Computed values

Q: What does r2SCAN give for InAu4Sr in #216?
A: The states at the Fermi level per eV per atom of its element (Sr 4d) is 0.48, the states at the Fermi level per eV per atom of its element (Au 5d) is 0.17, the states at the Fermi level per eV per atom of its element (In 5s) is 0.046 and the states at the Fermi level per eV per atom of its element (In 5p) is 1.40.

Q: What does r²SCAN+rVV10 give for Sn4Se3S in P2/c?
A: The states at the Fermi level per eV per atom of its element (Sn 5s) is 0.00, the states at the Fermi level per eV per atom of its element (Sn 5p) is 0.002, the states at the Fermi level per eV per atom of its element (Se 4p) is 0.001 and the states at the Fermi level per eV per atom of its element (S 3p) is 0.001.

Q: What does r2SCAN give for ZnPt3Ni2 in #123?
A: The states at the Fermi level per eV per atom of its element (Ni 3d) is 1.28, the states at the Fermi level per eV per atom of its element (Pt 5d) is 0.44 and the states at the Fermi level per eV per atom of its element (Zn 3d) is 0.012.

Q: What does r2SCAN give for Fe12Hf2P7 in #174?
A: The states at the Fermi level per eV per atom of its element (Hf 5d) is 0.13, the states at the Fermi level per eV per atom of its element (Fe 3d) is 0.39 and the states at the Fermi level per eV per atom of its element (P 3p) is 0.031.

Q: What does r2SCAN give for BiPt5Mn in #123?
A: The states at the Fermi level per eV per atom of its element (Mn 3d) is 0.16, the states at the Fermi level per eV per atom of its element (Pt 5d) is 0.45, the states at the Fermi level per eV per atom of its element (Bi 6s) is 0.052 and the states at the Fermi level per eV per atom of its element (Bi 6p) is 0.29.

Task: estimate the r2SCAN result for ZnCu4Ni7 in #2.
Answer: states at the Fermi level per eV per atom of its element (Ni 3d) 1.29, states at the Fermi level per eV per atom of its element (Cu 3d) 0.22 and states at the Fermi level per eV per atom of its element (Zn 3d) 0.013

Task: estimate the r²SCAN+U result for Fe3CuSr4O12 in #229.
Answer: states at the Fermi level per eV per atom of its element (Sr 4d) 0.018, states at the Fermi level per eV per atom of its element (Cu 3d) 0.31, states at the Fermi level per eV per atom of its element (Fe 3d) 0.10 and states at the Fermi level per eV per atom of its element (O 2p) 0.48

Task: estimate the r2SCAN result for Pd5Ge in #12.
Answer: states at the Fermi level per eV per atom of its element (Pd 4d) 0.42, states at the Fermi level per eV per atom of its element (Ge 4s) 0.11 and states at the Fermi level per eV per atom of its element (Ge 4p) 0.31

Task: estimate the r2SCAN result for Pt4Ba2Sb3As in #115.
Answer: states at the Fermi level per eV per atom of its element (Ba 5d) 0.48, states at the Fermi level per eV per atom of its element (Pt 5d) 0.43, states at the Fermi level per eV per atom of its element (Sb 5s) 0.056, states at the Fermi level per eV per atom of its element (Sb 5p) 0.56, states at the Fermi level per eV per atom of its element (As 4s) 0.093 and states at the Fermi level per eV per atom of its element (As 4p) 0.45

Q: What does r2SCAN give for LuB2C2 in #127?
A: The states at the Fermi level per eV per atom of its element (Lu 5d) is 0.42, the states at the Fermi level per eV per atom of its element (Lu 4f) is 0.002, the states at the Fermi level per eV per atom of its element (B 2p) is 0.084 and the states at the Fermi level per eV per atom of its element (C 2p) is 0.061.

Q: What does r2SCAN give for Zn2YSi2 in #139?
A: The states at the Fermi level per eV per atom of its element (Y 4d) is 0.53, the states at the Fermi level per eV per atom of its element (Zn 3d) is 0.016 and the states at the Fermi level per eV per atom of its element (Si 3p) is 0.27.

Task: estimate the r2SCAN result for TaCo4Zn3 in I4/mmm.
Answer: states at the Fermi level per eV per atom of its element (Ta 5d) 0.30, states at the Fermi level per eV per atom of its element (Co 3d) 0.49 and states at the Fermi level per eV per atom of its element (Zn 3d) 0.018